Within HSE06 hybrid DFT, B19 WIr ((010) biaxial strain, ε = -0.75%) is found to have a lowest zone-center optical phonon frequency (negative if imaginary) of 76.56 cm-1.

Within DFT (PBEsol), NbW3 (P4_2/mmc) is found to have an average DOS within approximately ±0.2 eV of the Fermi level of 0.653 states/eV per atom, a G_H of 105.2 GPa, an isotropic Young's modulus in the Voigt–Reuss–Hill (VRH) scheme of 280.6 GPa, an elastic modulus C11 of 541.1 GPa, an elastic modulus C12 of 150.1 GPa and an elastic modulus C13 of 161.7 GPa.

Within HSE06 hybrid DFT, CaC2-type lanthanum carbide is found to have an average DOS within approximately ±0.2 eV of the Fermi level of 0.270 states/eV per atom and a mean magnitude of the group velocity on the Fermi surface of 9.044 10⁵ m/s.

MgZn5CdTe7 (Cm) was studied in r2SCAN meta-GGA, where its ΔE_f equals -0.62 eV/atom.

Within PET-MAD-S 1.6 (machine-learned potential), CsHgInI6 (P312) (remark: without LO-TO splitting) is found to have a maximum zone-center phonon frequency (no LO-TO splitting) of 143 cm-1.

Al3Co2 (P-3m1) was studied in DFT (PBEsol), where its V/N equals 13.3 Å³ per atom.

stannite Cu2CdGeTe4 was studied in r2SCAN meta-GGA (remark: without LO-TO splitting), where its maximum zone-center phonon frequency (no LO-TO splitting) equals 223 cm-1.

Within optPBE-vdW, stannite Cu2HgSnTe4 is found to have a ΔE_f of -0.12 eV/atom.

Al4CO4 (Cmc21) (+1.5% uniaxial strain along [001]) was studied in CHGNet 0.3.0 (machine-learned potential) (remark: without LO-TO splitting), where its maximum zone-center phonon frequency (no LO-TO splitting) equals 793 cm-1.

rubidium hexachlorotellurate(IV) (I4/m) was studied in DFT-LDA (remark: doubtful), where its directionally averaged hole effective mass (harmonic mean) equals 1.468 m₀.

carborundum (P3m1) (under uniaxial strain of -1.5% in the [11-20] direction) was studied in r2SCAN meta-GGA, where its lowest zone-center optical phonon frequency (negative if imaginary) equals 170.6 cm-1.

Within DFT (PBEsol), LaPbO2Br (I4mm) is found to have a theoretical bandgap of 2.83 eV.

LuScAu2O6 (P2/m) ((100) biaxial strain, ε = +4.5%) was studied in HSE06 hybrid DFT, where its theoretical bandgap equals 1.34 eV.

Sc3Ru2Au (P4/mmm) was studied in vdW-DF2, where its average DOS within approximately ±0.4 eV of the Fermi level equals 0.453 states/eV per atom.

Within PET-OMat-S (machine-learned potential), K2Ca2PAs (P4mm) is found to have a lowest zone-center optical phonon frequency (negative if imaginary) of 46.81 cm-1.

IrAgCuAl (F-43m) was studied in SOGGA11, where its V/N equals 14.5 Å³ per atom.

Within vdW-DF3-opt1, CaPt2P4 (I4/mmm) is found to have a theoretical bandgap of 0.00 eV.

ZrAu (Pmma) was studied in DFT (PBEsol), where its average DOS within approximately ±0.2 eV of the Fermi level equals 1.020 states/eV per atom, its mean magnitude of the group velocity on the Fermi surface equals 3.429 10⁵ m/s, its ħω_p (directional average) equals 4.994 eV and its ρ × λ (directional average) equals 9.335 10⁻¹⁶ Ω m².

Within DFT (PBEsol), PbCdSnS3 (P3m1) ((0001) biaxial strain, ε = +0.75%) is found to have a V/N of 23.1 Å³ per atom.

Within rVV10, Zr2S3Te (P3m1) (at the lattice parameters of Pt2S3Te) is found to have a lowest zone-center optical phonon frequency (negative if imaginary) of 68.90 cm-1.

Be2Zn3Se5 (R3m) was studied in DFT (PBEsol), where its theoretical bandgap equals 1.87 eV.

Within r2SCAN meta-GGA, Co2PdNi2 (C2/m) (remark: without LO-TO splitting) is found to have a maximum zone-center phonon frequency (no LO-TO splitting) of 257 cm-1.

BaCd2Pb3S6 (C2/m) was studied in r2SCAN meta-GGA (remark: doubtful), where its directionally averaged hole effective mass (harmonic mean) equals 0.549 m₀.

Within r2SCAN+rVV10, tin(II) oxide (Pmn2_1) ((001) biaxial strain, ε = +1%) (remark: doubtful) is found to have a lattice parameter c of 3.940 Å.

Within r2SCAN meta-GGA, Ba4Cu2AsP (P2/m) is found to have a ΔE_f of -0.61 eV/atom.

Within rVV10, alpha-elemental nitrogen (Pa-3) (pressure: 1.5 GPa) is found to have a V/N of 16.5 Å³ per atom.

Within HSE06 hybrid DFT, Ge2In2STe4 (P-3m1) (remark: doubtful: it includes the strain energy of another functional's geometry) is found to have a ΔE_f of -0.19 eV/atom.

Ag2GaAlO4 (Pnnm) was studied in DFT (PBEsol), where its theoretical smallest valence-to-conduction band gap at the same k-point equals 1.153 eV.

Within TPSS, WIn2SbO8 (Cmmm) is found to have an average DOS within approximately ±0.4 eV of the Fermi level of 0.117 states/eV per atom.

Within MACE-MPA-0 (machine-learned potential), CdZn4SeTe4 (Imm2) is found to have a V/N of 29.8 Å³ per atom.

Within GW (G0W0 from HSE06), zinc-blende aluminium nitride (under uniaxial strain of +1.5% in the [001] direction) is found to have a theoretical bandgap of 5.28 eV. Measurements on unstrained AlN (zincblende, F-43m) find a band gap of 5.4 eV (0 K).

Within DFT (PBEsol), Cs2KSc3Te6 (C2/m) is found to have a V/N of 33.6 Å³ per atom.